DFT results

crystal, space group, case, theory, wave-like tunneling fraction of the lattice thermal conductivity at room temperature from the Boltzmann transport equation in r2SCAN with the mass of one element altered [%], "four-phonon contribution to the total scattering rate of heat-carrying phonons at room temperature with one element's mass modified (BTE, r2SCAN) [%]", "κ-weighted median phonon MFP at room temperature with mass substitution on one element (Boltzmann transport, r2SCAN meta-GGA) [nm]", lattice thermal conductivity along the a axis at room temperature from the Boltzmann transport equation in r2SCAN with the atomic mass of one element changed [W m⁻¹ K⁻¹], "κ_l,b (300 K, BTE, r2SCAN, mass substitution on one element) [W m⁻¹ K⁻¹]", "κ_L along c at room temperature (r2SCAN BTE, mass of one atomic species changed) [W m⁻¹ K⁻¹]"
chalcopyrite magnesium germanium diarsenide, -, "temperature: 300, mass of: Mg, mass: 112.4", "Boltzmann equation in r2SCAN+rVV10, with Mg's mass set to 112.4", 1.00, 10.0, 208.2, 9.86, 9.86, 10.14
PdTeIBr, P-1, "temperature: 300, mass of: Br, mass: 35.5", "Boltzmann equation in r2SCAN+rVV10, with Br's mass set to 35.5", 5.00, 10.0, 15.2, 2.20, 2.63, 0.97
chalcopyrite lithium gallium ditelluride, -, "temperature: 300, mass of: Li, mass: 107.9", "Boltzmann equation in r2SCAN+rVV10, with Li's mass set to 107.9", 2.87, 14.8, 78.2, 2.49, 2.49, 3.03
ordered BeTe0.75Se0.25, I-42m, "temperature: 300, mass of: Se, mass: 127.6", "Boltzmann equation in r2SCAN+rVV10, with Se's mass set to 127.6", 0.47, 7.5, 131.4, 59.01, 59.01, 54.06